{"compound": "PbCdSn2Se4", "space_group": "C2/m", "method": "GGA-PBEsol", "bulk modulus K [GPa]": 57}
{"compound": "Cd2SSe", "space_group": "R3m", "system": "neutral Se on the S site (site 4 of 4), 48-site supercell", "method": "r²SCAN", "mean outward relaxation of the nearest neighbours around the defect [angstrom]": 0.085, "maximum displacement of a host atom from its unrelaxed position [angstrom]": 0.087}
{"compound": "A15 Ta3Sn", "system": "Ni at the Ta position, substitution level 1/24", "method": "r²SCAN+rVV10", "ΔE_sub [eV]": 0.34}
{"compound": "Ba6Sn3AlIn2", "space_group": "Cm", "method": "GGA-PBEsol", "D(E) averaged from about 0.4 eV below to about 0.4 eV above EF [states/eV per atom]": 0.680, "enthalpy of mixing ΔH_mix from the R3m end members Ba2SnAl and Ba2SnIn [meV atom⁻¹]": 0.716}
{"compound": "Nb4MoS10", "space_group": "R3m", "system": "neutral S vacancy defect (site 5 of 10), 45-site supercell", "method": "vdW-DF3-opt1", "D(E) averaged from about 0.4 eV below to about 0.4 eV above EF [states/eV per atom]": 0.560}
{"compound": "natrochalcite-type NaH3Co2Mo2O10", "system": "Cu at the Co position, substitution level 1/4", "method": "r²SCAN", "remark": "doubtful: two programs disagree under PBEsol", "ΔE_sub [eV]": 0.98}
{"compound": "Mn3WFe2B4", "space_group": "Amm2", "method": "TM", "D(E) averaged from about 0.4 eV below to about 0.4 eV above EF [states/eV per atom]": 0.554, "spin polarization near the Fermi level [%]": 10.91, "largest local spin magnetic moment μ_spin [μ_B]": 2.367}
{"compound": "Sr2FeTaO6 (010)", "space_group": "P21/c", "system": "film thickness 5.6 Å", "method": "GGA-PBEsol", "remark": "not the ground state", "VBM depth below vacuum [eV]": 3.36}
{"compound": "ZrAu2Ga", "space_group": "Fm-3m", "method": "GAM", "frequency of the lowest Γ-point optical mode (negative values denote imaginary frequencies) [cm^-1]": 98.24}
{"compound": "Ga2Ti2O7", "space_group": "P21/c", "system": "Cd at the Ga position, substitution level 1/8", "method": "SOGGA", "total magnetization of the cell [μ_B]": 0.999, "largest local spin magnetic moment μ_spin [μ_B]": 0.532}
{"compound": "TiSn3S6Se2", "space_group": "P-3m1", "system": "neutral S interstitial, 36-atom cell", "method": "r²SCAN-L", "computed maximum gap around the Fermi energy [eV]": 0.211, "computed E_LUMO − E_HOMO [eV]": 0.211}
{"compound": "Cr8C5P3", "space_group": "C2", "method": "mBEEF", "D(E) averaged from about 0.4 eV below to about 0.4 eV above EF [states/eV per atom]": 0.528}